Task: estimate the PBEsol result for CoPtNi2Al2 in P4mm.
Answer: B0 198 GPa

Task: estimate the WC result for Pb substituting for Al in Na3AlF6 in P21/c (1 in 4) (remark: doubtful: it includes the strain energy of another functional's geometry).
Answer: energy of substitution 7.56 eV

Q: What does HSE03+SOC give for Pt substituting for Pd in Cs2PdSb2 in C2/c (1 in 6)?
A: The calculated max. energy gap near EF is 1.087 eV and the calculated energy gap between occupied and unoccupied states is 1.087 eV.

Q: What does HSE06 give for lanthanum silver gold oxide (La₆AgAuO₁₂) in C2/m, #12?
A: The optical absorption threshold at 10 per micron is 3.494 eV, the R(589 nm) is 15.13 %, the refractive index at 589 nm is 2.273, the k at 589 nm is 0.000, the refractive index at 193 nm is 2.487 and the k at 193 nm is 0.589.

Task: estimate the r2SCAN result for ScMn₂Al₄ intermetallic in I4/mmm, #139.
Answer: density of states within about 0.4 eV of the Fermi energy 0.492 states/eV per atom, spin polarization P close to the Fermi level -24.45 % and largest single-site spin moment (m_max) 3.030 μB

Q: What does PBEsol give for Hf₃ZrV₄C₆N₂ in Pm, #6?
A: The ω_max(Γ) of the simulation cell is 699.8 cm-1.

Task: estimate the HSE06 result for a slab cut parallel to the (010) plane of indium monobismuthide (thickness ≈ 8 Å, indices referred to the ordered cell).
Answer: E_vac − EF 4.30 eV

Task: estimate the optB88-vdW result for the (1 0 0) surface of Ba₂Au₅Ga intermetallic in I4mm, #107 (16.3 Å thick film).
Answer: E_vac − EF 4.13 eV

Q: What does rVV10 give for a two-dimensional (2D) nanosheet of HfZr₂S₃Se₃ in R3, #146 (1-layer slab)?
A: The cleavage energy is 0.38 J m-2.

Task: estimate the r2SCAN result for a Se-on-Cl substitution (Se_Cl) in silver zinc chloride (Ag₂ZnCl₄) in I4̄, #82 (x_Se = 12.5%).
Answer: a-axis length 5.714 angstrom and change in cell volume per atom -0.762 %

Q: What does PBEsol give for the neutral Co vacancy (V_Co) (site 1 of 2) in RhCo₃Al₄ intermetallic in P4/mmm, #123 (vs. pure elements, 32 atoms/cell) (remark: doubtful)?
A: The formation energy is 1.47 eV.

Q: What does WC give for Ag₁₂CuAu intermetallic in Cmmm, #65 (remark: doubtful: it includes the strain energy of another functional's geometry)?
A: The formation energy per atom is 0.01 eV/atom.

Task: estimate the LDA result for a Pt-on-Te substitution (Pt_Te) (6-fold site) in Te₄O₉ in R3̄, #148 (1 of 8 replaced).
Answer: total magnetization of the cell 1.965 μB and largest single-site spin moment (m_max) 0.536 μB

Q: What does r2SCAN give for the (1 1 0) surface of Sr₃Ca₄Zn intermetallic in P4/mmm, #123 (8.2 Å thick film)?
A: The ⟨dNN⟩ is 3.660 angstrom, the film thickness measured between the outermost atomic centers is 6.071 angstrom and the shortest interatomic distance is 3.090 angstrom.

Q: What does PBE0 give for AgInSTe in I212121?
A: The calculated max. energy gap near EF is 1.777 eV and the calculated energy gap between occupied and unoccupied states is 1.777 eV.

Task: estimate the HSE06 result for Ba₂Ag₂Sn intermetallic in C2/c, #15.
Answer: calculated band gap 0.00 eV

Q: What does LDA give for the (11-20) surface of Ni2CuIn2 in P3m1 (8.4 Å film)?
A: The density of states within about 0.2 eV of the Fermi energy is 0.635 states/eV per atom.

Task: estimate the r2SCAN result for a neutral Al-on-Ru antisite defect (Al_Ru) (next to 4 Al, 1 Nb and 3 Ti) in Ti₂NbRu₆Al₃ intermetallic in P3̄m1, #164 (vs. pure elements, 36 atoms/cell).
Answer: formation energy 0.10 eV

Task: estimate the r2SCAN result for a neutral Ru-on-Ti antisite defect (Ru_Ti) (site 1 of 4) in titanium ruthenium nickel silicide (Ti₄RuNi₃Si₄) in Pm, #6 (24 atoms/cell).
Answer: density of states within about 0.4 eV of the Fermi energy 0.622 states/eV per atom

Q: What does LDA give for the (0 1 0) surface of SrMg₅In₆ intermetallic in Cmmm, #65 (7.1 Å thick film)?
A: The density of states within about 0.2 eV of the Fermi energy is 0.541 states/eV per atom.

Q: What does GAM give for tin nickel selenide (SnNi₂Se₃) in P3̄m1, #164?
A: The volume per atom is 21.3 A^3/atom.

Q: What does RS-DDH give for In3P2As in C2?
A: The calculated max. energy gap near EF is 0.873 eV and the calculated energy gap between occupied and unoccupied states is 0.873 eV.

Task: estimate the r2SCAN+D3(BJ) result for HfZrCl8 in P2.
Answer: formation energy per atom -2.15 eV/atom

Task: estimate the HISS+SOC result for the (0 1 0) surface of bismuth indium sulfide (BiIn₃S₆) in P2₁/m, #11 (3.9 Å thick film).
Answer: calculated minimum direct band gap 2.732 eV

Q: What does PBEsol+D3(BJ) give for the (110) surface of Sr2Si in Pnma (4.3 Å film) (remark: doubtful: it includes the strain energy of another functional's geometry)?
A: The surface energy γ is 0.88 J m-2.

Task: estimate the optPBE-vdW result for the (100) surface of La4SnSe3 in I4/mmm (15.4 Å film) (remark: doubtful: it includes the strain energy of another functional's geometry).
Answer: surface energy γ 0.64 J m-2

Task: estimate the r2SCAN+SOC result for a neutral Ga-on-Al antisite defect (Ga_Al) in ZrGaAl₂ intermetallic in I4/mmm, #139 (vs. pure elements, 36 atoms/cell) (remark: doubtful: it includes the strain energy of another functional's geometry).
Answer: formation energy -0.01 eV

Q: What does PBEsol give for the (1 1 1) surface of EuPd₃ intermetallic in Pm3̄m, #221 (9.5 Å thick film)?
A: The magnetic moment is 1.62 Bohr magnetons per atom.

Task: estimate the vdW-DF3-opt1 result for a S-on-Te substitution (S_Te) (site 1 of 3) in zirconium tritelluride in P2₁/m, #11 (1 of 24 replaced).
Answer: energy of substitution -0.76 eV

Task: estimate the rMS-RPBEl result for the (1 0 0) surface of VCr₈ intermetallic in I4/mmm, #139 (8.5 Å thick film).
Answer: density of states within about 0.2 eV of the Fermi energy 0.996 states/eV per atom

Task: estimate the PET-OMat-S (machine-learned potential) result for ordered Cs₂As₀.₅P₂.₅ in Cm, #8.
Answer: formation energy per atom -0.48 eV/atom

Q: What does GW (G0W0@r2SCAN) give for the neutral Bi vacancy (V_Bi) in strontium aluminum bismuth oxide (Sr₂AlBiO₆) in P2₁/c, #14 (40 atoms/cell) (remark: doubtful)?
A: The calculated max. energy gap near EF is 0.832 eV.